Computed values

PBEsol predicts that sulfur on the bromine site (S_Br) in EuBrI (Pnma) (1 in 8) has a substitution energy of 0.47 eV.

MACE-MPA-0 (machine-learned potential) predicts that Fe substituting for Pd (site 3 of 4) in HfPd9Zn2 (P4/mmm) (1 in 18) has a substitution energy of 0.10 eV.

r2SCAN+rVV10 gives zirconium on the bismuth site (Zr_Bi) in GeBi2Te4 (R-3m) (1 in 8) a substitution energy of -1.36 eV.

SCAN+rVV10 gives calcium on the rubidium site (Ca_Rb) in RbTe (Pbam) (1 in 16) (remark: doubtful: it includes the strain energy of another functional's geometry) a substitution energy of 0.15 eV.

PBEsol gives indium on the gallium site (In_Ga) (site 2 of 4) in Ga7NAs6 (I-4m2) (1 in 14) a substitution energy of 0.51 eV.

LAK gives niobium on the tantalum site (Nb_Ta) (site 2 of 2) in K2BaTa3O9 (P-3m1) (1 in 6) (remark: doubtful: it includes the strain energy of another functional's geometry) a substitution energy of 0.34 eV.

BLYP gives tantalum on the tungsten site (Ta_W) (site 1 of 2) in tristrontium tungstate (Sr3WO6) (R-3) (1 in 4) a substitution energy of -0.28 eV.

HSE06 gives Ir substituting for Pt (next to 3 Pt and 3 Te) in mitrofanovite Pt3Te4 (R-3m) (1 in 12) a substitution energy of 0.85 eV.

LDA gives Pb substituting for Bi in NiBi2 (Pa-3) (1 in 16) (remark: doubtful: it includes the strain energy of another functional's geometry) a substitution energy of 0.27 eV.

optB88-vdW gives Tl substituting for Al in Pt4Pd3Al (C2/m) (1 in 4) (remark: doubtful: it includes the strain energy of another functional's geometry) a substitution energy of 2.92 eV.

PBEsol predicts that phosphorus on the nitrogen site (P_N) in LaIrSiN (P4/nmm) (1 in 8) has a substitution energy of 1.23 eV.

LDA gives iridium on the rhodium site (Ir_Rh) (13-fold site) in YSc2Rh3 (P4/mmm) (1 in 12) (remark: doubtful: it includes the strain energy of another functional's geometry) a substitution energy of -0.04 eV.

SG4 predicts that tantalum on the niobium site (Ta_Nb) in TiNbCo4Al2 (P-4m2) (1 in 4) has a substitution energy of -0.10 eV.

PET-OMat-S (machine-learned potential) predicts that Br substituting for Se in TaW3S6Se2 (Pmm2) (1 in 4) (remark: doubtful: it includes the strain energy of another functional's geometry) has a substitution energy of 0.09 eV.

HSE06 predicts that barium on the rubidium site (Ba_Rb) (site 3 of 3) in Rb3KZn2Ge2 (Pm) (1 in 12) (remark: doubtful: it includes the strain energy of another functional's geometry) has a substitution energy of -0.27 eV.

BEEF-vdW predicts that hafnium on the scandium site (Hf_Sc) in Lu2ScAlO6 (R3) (1 in 4) (remark: doubtful: it includes the strain energy of another functional's geometry) has a substitution energy of 1.63 eV.

SOGGA predicts that sulfur on the iodine site (S_I) (site 2 of 5) in niobium pentaiodide (NbI5) (P21/c) (1 in 20) (remark: doubtful: it includes the strain energy of another functional's geometry) has a substitution energy of 0.94 eV.

PBEsol predicts that tin on the gallium site (Sn_Ga) in TiIr2Ga (P4/mmm) (1 in 8) has a substitution energy of 1.07 eV.

r2SCAN predicts that carbon on the germanium site (C_Ge) (site 2 of 6) in Sn3Ge6Si (Cm) (1 in 18) has a substitution energy of 2.45 eV.

HSE06 predicts that gold on the copper site (Au_Cu) (site 3 of 3) in ScHf2Cu9 (C2/m) (1 in 27) (remark: doubtful: it includes the strain energy of another functional's geometry) has a substitution energy of -0.43 eV.

r2SCAN+rVV10 gives antimony on the tin site (Sb_Sn) in In3SnBi (P-1) (1 in 6) (remark: doubtful: it includes the strain energy of another functional's geometry) a substitution energy of -0.18 eV.

N12 predicts that Hf substituting for Zr in ZrNiGa (P-62m) (1 in 9) (remark: doubtful: it includes the strain energy of another functional's geometry) has a substitution energy of 0.07 eV.

LDA gives copper on the silver site (Cu_Ag) in Mg4Pt2Ag (R-3m) (1 in 4) (remark: doubtful: it includes the strain energy of another functional's geometry) a substitution energy of 0.37 eV.

LDA gives palladium on the platinum site (Pd_Pt) (site 2 of 3) in ZrTi4Pt3Si8 (Pm) (1 in 6) (remark: doubtful: it includes the strain energy of another functional's geometry) a substitution energy of 0.16 eV.